{"formula": "ordered Ga1.5Al0.5P0.5As0.5Bi", "sg": "Pmm2, orthorhombic", "xc": "hybrid DFT (HSE06)", "remark": "doubtful: it includes the strain energy of another functional's geometry", "mixing energy relative to Ga3AlPAs3 and Ga3AlPBi3 in the Pmm2 structure [meV per atom]": 54.79}
{"formula": "AlAs2BiGa3P", "sg": "Pm, monoclinic", "xc": "hybrid DFT (HSE06)", "remark": "doubtful: it includes the strain energy of another functional's geometry", "mixing energy relative to Ga3AlPAs3 and Ga3AlPBi3 in the Pmm2 structure [meV per atom]": 35.35}